Calculated properties

According to DFT-r2SCAN, Li<sub>2</sub>PdPtH<sub>2</sub> (#123) has a theoretical E<sub>gap</sub> of 0.0 eV.
According to DFT-HSE06, SrHF (#216) has a theoretical E<sub>gap</sub> of 5.9 eV.
According to DFT-HSE06, Cs<sub>2</sub>SrMgBr<sub>6</sub> (#164) has a theoretical E<sub>gap</sub> of 5.2 eV.
At the DD-r²SCANH with spin-orbit coupling level, TiTaN<sub>3</sub> (#161) shows a theoretical E<sub>gap</sub> of 1.9 eV.
According to DFT-r2SCAN, AlTi3N2 (P63/mmc) has a theoretical E<sub>gap</sub> of 0.0 eV.
According to DFT-HSE06, KCdSb (#194) has a theoretical E<sub>gap</sub> of 0.8 eV.
At the DD-r²SCANH level, Na<sub>3</sub>LiTi<sub>2</sub>O<sub>6</sub> (#15) shows a theoretical E<sub>gap</sub> of 6.0 eV.
At the DFT-r2SCAN level, Nb2Pd (I4/mmm) shows a theoretical E<sub>gap</sub> of 0.0 eV.
At the DFT-HSE06 level, NaCl-type CsBr shows a theoretical E<sub>gap</sub> of 5.6 eV. When CsBr (Pm-3m) is measured, the band gap is 7.3 eV.
At the DFT-r2SCAN level, RbSrPt<sub>2</sub>As<sub>2</sub> (#164) shows a theoretical E<sub>gap</sub> of 0.0 eV.
At the an optimally tuned hybrid with spin-orbit coupling level, AsTeI (#156) shows a theoretical E<sub>gap</sub> of 1.0 eV.
According to r²SCAN+D4, GeSb<sub>3</sub>Te<sub>5</sub>I (#160) has a theoretical E<sub>gap</sub> of 0.6 eV.
At the DD-r²SCANH with spin-orbit coupling level, B1 CsCl shows a theoretical E<sub>gap</sub> of 8.4 eV. Experiment gives CsCl (CsCl type, Pm-3m) a band gap of 8.3 eV (mostly low-temperature values).
At the DFT-HSE06 level, Na<sub>2</sub>Ga<sub>2</sub>As<sub>2</sub>O<sub>7</sub> (#147) shows a theoretical E<sub>gap</sub> of 5.3 eV.
At the DFT-HSE06 level, KAgBi<sub>2</sub>S<sub>4</sub> (#12) shows a theoretical E<sub>gap</sub> of 1.6 eV.
According to r²SCAN+rVV10, Sc<sub>3</sub>ZrC<sub>3</sub> (#161) has a theoretical E<sub>gap</sub> of 0.0 eV.
At the DFT-HSE06 level, Hf<sub>2</sub>N<sub>2</sub>S (#164) shows a theoretical E<sub>gap</sub> of 1.8 eV.
At the DFT-HSE06 level, ThCuPO (#129) shows a theoretical E<sub>gap</sub> of 0.0 eV.
At the DFT-r2SCAN level, CaY<sub>3</sub>Si<sub>4</sub>C<sub>2</sub> (#10) shows a theoretical E<sub>gap</sub> of 0.0 eV.
According to DFT-HSE06, CdAl2Te4 (P-3m1) has a theoretical E<sub>gap</sub> of 0.9 eV.
According to DFT-HSE06, RbBr<sub>3</sub> (#58) has a theoretical E<sub>gap</sub> of 3.4 eV.
At the DFT-HSE06 level, fergusonite LuNbO<sub>4</sub> shows a theoretical E<sub>gap</sub> of 5.2 eV.
According to DFT-r2SCAN, Zr<sub>3</sub>B<sub>2</sub>N<sub>2</sub> (#166) has a theoretical E<sub>gap</sub> of 0.0 eV.
At the DFT-HSE06 level, CsCr<sub>2</sub>NS<sub>2</sub> (#25) shows a theoretical E<sub>gap</sub> of 0.7 eV.
According to GW (G₀W₀@r²SCAN), RbAu (Pm-3m) (start: r²SCAN) has a theoretical E<sub>gap</sub> of 1.4 eV.
According to DFT-HSE06, BeICl (#33) has a theoretical E<sub>gap</sub> of 5.8 eV.
According to DFT-HSE06, Pb<sub>2</sub>GaNbO<sub>6</sub> (#36) has a theoretical E<sub>gap</sub> of 3.2 eV.
According to DFT-r2SCAN, BeAs (#11) has a theoretical E<sub>gap</sub> of 0.6 eV.
According to GW (G₀W₀@r²SCAN), Ba<sub>2</sub>HfSe<sub>4</sub> (#139) (start: r²SCAN) has a theoretical E<sub>gap</sub> of 1.6 eV.
According to DD-r²SCANH, Li<sub>6</sub>TiSi<sub>2</sub>O<sub>9</sub> (#36) has a theoretical E<sub>gap</sub> of 7.6 eV.
At the DFT-PBEsol level, Cs<sub>3</sub>Cd<sub>2</sub>I<sub>2</sub>Br<sub>5</sub> (#139) shows a theoretical E<sub>gap</sub> of 1.4 eV.
According to DFT-r2SCAN, ScF<sub>3</sub> (#165) has a theoretical E<sub>gap</sub> of 5.8 eV.